First-principles data

2H-aluminum nitride, Pb on the Al site, direction-averaged, q = -1, n_def = 1e20 cm⁻³, carrier-phonon scattering not included by HSE06 (partly with r2SCAN force constants) + T-matrix and Boltzmann transport (remark: the same calculation in r2SCAN missed its lab check on dopants that give free carriers; the defect's scattering is probably a little low) -> κ_lat at 300 K with the defect modeled as a pure force-constant perturbation 138 W/m-K
intralayer S interstitial in free-standing monolayer TiS₃ by r2SCAN+rVV10 -> ground-state charge for electron chemical potential at midgap 0.00 e
Si(100)-(2×1) with two Cl atoms per dimer, one at each end, reacted 3-hexyne (turned into C6H10Cl (with Cl from the slab, on Si)), θ = 0.85 nm⁻² by r2SCAN on r2SCAN+rVV10 geometries (remark: other products may be lower) -> ΔE_vac relative to the adsorbate-free surface -0.75 eV
graphite(0001) slab, one impact of a neutral 66 eV Ar atom, incident along the normal, on a line that passes 0.70 Å from C at the top and 0.72 Å from C at the top, slab at 0 K, at the moment of the greatest force on the projectile by PBEsol on r2SCAN geometries (remark: not checked against measurements; one trajectory, not a mean) -> PE vs. resting slab + distant projectile 25.31 eV